Calculated properties

Formula, Space group, Case, Theory, Result
zinc-blende GaP, -, "magnesium-for-gallium substitution next to a silicon-for-gallium substitution (MgGa–SiGa), charge 0, atom: P with 1 Si at 2.24 Å, 2 Ga at 2.37 Å and 1 Mg at 2.50 Å, 2.2 Å from the defect", r²SCAN, P Bader charge q (ground state) -1.30 e; Bader charge difference Δq of P (defective minus pristine crystal) -0.50 e
IrO2, P4_2/mnm, "interstitial phosphorus (P(i)), energetically preferred site: P bonded to 3 O, host Ir pushed off lattice sites", r²SCAN, P Bader charge 2.99 e; Bader atomic volume of phosphorus 4.6 Å³